First-principles data

MS2 gives Pd (Fm-3m) a local spin moment on Pd of 0.49 μ_B.